Task: estimate the DFT-PBE result for In3Ag5Cu2 in Pm ((001)-plane biaxial strain: -3%).
Answer: lattice constant a 6.451 Å, unit-cell edge length b 3.038 Å, c 9.703 Å, mass density 8.964 g cm⁻³, nearest-neighbor distance averaged over all atoms 2.760 Å and minimum first-shell coordination distance d_min of Ag 2.734 Å

Q: What does DFT-PBE give for ordered Sn0.5Si0.5C in P-4m2 ((110)-plane biaxial strain: +3%)?
A: The frequency of the lowest Γ-point optical mode (negative values denote imaginary frequencies) is 229.5 cm-1.